First-principles data

PET-MAD-S 1.6 (machine-learned potential) gives the (100) tetragonal BaAuIn₂Si surface (I4mm) (6.9 Å thick) an E_surf of 0.74 J m-2.
PET-OMAD-S (machine-learned potential) gives the (112̄0) trigonal MgY₂S₃ surface (P3̄m1) (7.6 Å thick) an E_surf of 1.06 J m-2.
LDA predicts that the (100) orthorhombic NbFeGe surface (Pnma) (12.5 Å thick) (remark: doubtful: it includes the strain energy of another functional's geometry) has an E_surf of 2.88 J m-2.
PBEsol gives the (001) orthorhombic ScHfZr₂ surface (Pnma) (6.4 Å thick) an E_surf of 1.91 J m-2.
r2SCAN+SOC gives the (101̄1) rhombohedral Ti₂Se₃ surface (R3̄c) (5.2 Å thick) (remark: doubtful: it includes the strain energy of another functional's geometry) an E_surf of 0.48 J m-2.
r2SCAN+D3(BJ)-ATM+SOC predicts that the (110) cubic ScAuZnAl surface (F4̄3m) (11.4 Å thick) has an E_surf of 1.32 J m-2.
r2SCAN predicts that the (001) orthorhombic Cu₂InSn surface (Pmmn) (21.3 Å thick) has an E_surf of 0.91 J m-2.
MACE-MPA-0 (machine-learned potential) gives the (100) surface of Ta2MoSi2 (P4/mbm) (13.1 Å film) an E_surf of 2.54 J m-2.
PET-OMat-S (machine-learned potential) gives the (010) orthorhombic TiPtSi₂ surface (Pmn2₁) (16.7 Å thick) an E_surf of 1.55 J m-2.
PET-OMat-S (machine-learned potential) gives the (001) cubic TaSi surface (P2₁3) (10.0 Å thick) an E_surf of 2.12 J m-2.
HSE06 gives the (11-20) surface of Mg2Pb3S3Se2 (R3m) (6.0 Å film) an E_surf of 0.51 J m-2.
HSE06 gives the (110) surface of Ag2HgGeS2Se2 (Fmm2) (14.4 Å film) an E_surf of 0.38 J m-2.
MACE-MPA-0 (machine-learned potential) gives the (110) inverse Heusler Mn₂FeAl surface (F4̄3m) (4.0 Å thick) an E_surf of 1.93 J m-2.
PET-OMat-S (machine-learned potential) predicts that the (001) orthorhombic Nb₆Mn₅Ru surface (Immm) (12.9 Å thick) has an E_surf of 2.44 J m-2.
HSE06 gives the (110) surface of MgHfPtZn (F-43m) (6.8 Å film) (remark: doubtful: it includes the strain energy of another functional's geometry) an E_surf of 1.49 J m-2.
HISS gives the (010) monoclinic ZrTiMo₂C₄ surface (C2/m) (6.2 Å thick) (remark: doubtful: it includes the strain energy of another functional's geometry) an E_surf of 3.25 J m-2.